Simulation summary

HSE06 run on wurtzite GaN (space group #186), Fe-P pair (Fe_{Ga}–P_{N}), charge 0, spin 5/2, about C3v symmetry, nucleus: Ga with 4 N at 1.94 to 1.96 Å, 4.8 Å from the atom with the most spin finished: CQ(⁶⁹Ga) = 5.05 MHz, nuclear quadrupole coupling asymmetry η = 0.00, local spin population from Voronoi analysis = 0.003 electrons, spin-up minus spin-down s occupation in the atom's PAW sphere = 0.001 electrons, net p-electron spin within the atom's projector augmented-wave sphere = 0.002 electrons